At the r2SCAN+rVV10 level, a C atom (bonded to H and 2 C, and to Ta of the surface; C-C 1.44 to 1.52 Å, C-surface Ta 2.37 Å; one of 4 alike) of intact adsorbed aniline on clean (100) facet of the cubic polymorph of TaN (distorted structure) (coverage 0.65 per nm²) (remark: the thin slab distorts; the surface is metastable, as it has a lower form) shows a C-H bond distance of 1.09 Å and a vertical offset Δz from the highest non-H atom of the pre-adsorption surface of 1.6 Å.
At the optB88-vdW//rev-vdW-DF2 level, the reaction cyclo[C(C(C)2)CHCHC(CH2)CHCH]* → cyclo[C(CC)CHCHC(CH2)CHCH]* + C* on Ru(0001) (remark: not checked against measurements) shows a ΔE of reaction with adsorbates at infinite separation of 0.02 eV.